PBEsol on r2SCAN+rVV10 geometries run on rocksalt-structured MgO/CaO superlattice with (111) interfaces, 1/1 cation-layer stacking, stress-free, R-3m symmetry, apc ≤ bpc ≤ cpc (remark: not checked against measurements) finished: mean Born dynamical charge of magnesium in the a direction = 2.09 e, mean Mg BEC along b = 2.09 e, ⟨Z*cc⟩ of Mg = 2.09 e, mean Born dynamical charge of calcium in the a direction = 2.31 e, mean Ca BEC along b = 2.31 e, ⟨Z*cc⟩ of Ca = 2.31 e
optB88-vdW//rev-vdW-DF2 run on surface reaction CCHO_ads → CCO_ads + H_ads on single-crystal Ir(211) (remark: the same calculation in rev-vdW-DF2 missed its lab check) finished: activation barrier relative to the adsorbed reactant = 0.76 eV